compound & case & functional & remark & stable charge with the Fermi level at the VBM of amorphous InGaZn4O7 [e] & stable charge with the Fermi level at the CBM of amorphous InGaZn4O7 [e] \\
\hline
C_O point defect close to the interface of amorphous Al2O3 on amorphous InGaZn4O7 & 6.6 Å into the amorphous InGaZn4O7 from interface 1 & r2SCAN meta-GGA & one site in one model; shallow levels aren't counted; a nearby site is lower; a lower state of another sort isn't counted; includes a wider rearrangement of the stack & 6 & 4 \\